DFT results

r²SCAN predicts that tetragonal CuHf$_2$N$_2$ (space group I4/mmm) (non-spin-polarized) has a shear modulus G of 144 GPa and a modulus of elasticity in tension of 357 GPa.
r²SCAN+rVV10 gives NaAuS (space group Cmme) a shear modulus G of 9 GPa and a modulus of elasticity in tension of 26 GPa.
GGA-PBE gives rhombohedral YScSeS (space group R3m) a shear modulus G of 41 GPa and a modulus of elasticity in tension of 106 GPa.
r²SCAN gives hexagonal ZrNiSi (space group P-62m) a shear modulus G of 79 GPa and a modulus of elasticity in tension of 204 GPa.
r²SCAN predicts that rhombohedral CaNiF$_6$ (space group R-3) has a shear modulus G of 22 GPa and a modulus of elasticity in tension of 58 GPa.
r²SCAN predicts that Hf2TaB6 (space group P63/mmc) has a shear modulus G of 235.2 GPa and a modulus of elasticity in tension of 549 GPa.
GGA-PBE predicts that LuAlSi (space group Cmcm) has a shear modulus G of 65 GPa and a modulus of elasticity in tension of 158 GPa.
r²SCAN gives tetragonal LuCuSb$_2$ (space group P4/nmm) a shear modulus G of 22 GPa and a modulus of elasticity in tension of 59 GPa.
r²SCAN+rVV10 gives rhombohedral SrZr(BO$_3$)$_2$ (space group R-3) a shear modulus G of 49 GPa and a modulus of elasticity in tension of 129 GPa.
r²SCAN predicts that V2WRe2 (space group I4mm) (no spin) has a shear modulus G of 149 GPa and a modulus of elasticity in tension of 385 GPa.
r²SCAN gives LiGdScAl (space group F-43m) a shear modulus G of 32 GPa and a modulus of elasticity in tension of 81 GPa.
r²SCAN predicts that YNiIn2 (space group Cmcm) has a shear modulus G of 46 GPa and a modulus of elasticity in tension of 119 GPa.
r²SCAN+rVV10 predicts that Ga2SO2F4(SO4)2 (space group Cm) has a shear modulus G of 18.4 GPa and a modulus of elasticity in tension of 47.2 GPa.
r²SCAN predicts that tetragonal Be$_2$B$_2$O$_3$ (space group I4$_1$/amd) has a shear modulus G of 149 GPa and a modulus of elasticity in tension of 363 GPa.
r²SCAN gives Cu2CdSiS4 (space group Pmn21) a shear modulus G of 31 GPa and a modulus of elasticity in tension of 82 GPa.
r²SCAN predicts that tetragonal CoPd$_2$Be$_3$ (space group P4/mmm) has a shear modulus G of 114 GPa and a modulus of elasticity in tension of 286 GPa.
r²SCAN predicts that tetragonal LiNi$_2$As$_2$ (space group I4/mmm) has a shear modulus G of 22 GPa and a modulus of elasticity in tension of 60 GPa.
r²SCAN predicts that K2NaYF6 (space group P21/c) has a shear modulus G of 18.2 GPa and a modulus of elasticity in tension of 48 GPa.
r²SCAN+U gives tetragonal Ra$_2$HfWO$_6$ (space group P4/mbm) a shear modulus G of 95.5 GPa and a modulus of elasticity in tension of 241 GPa.
GGA-PBE predicts that Re2O5F (space group P4/mmm) has a shear modulus G of 104 GPa and a modulus of elasticity in tension of 267 GPa.
r²SCAN predicts that tetragonal YCo$_2$P$_2$ (space group I4/mmm) has a shear modulus G of 110 GPa and a modulus of elasticity in tension of 268 GPa.
r²SCAN gives hexagonal KCuAs (space group P6$_3$/mmc) a shear modulus G of 19 GPa and a modulus of elasticity in tension of 49 GPa.
GGA-PBE gives cubic HfMn$_2$ (space group Fd-3m) a shear modulus G of 57.7 GPa and a modulus of elasticity in tension of 157 GPa.
r²SCAN predicts that rhombohedral EuAuGe (space group R32) has a shear modulus G of 38 GPa and a modulus of elasticity in tension of 96 GPa.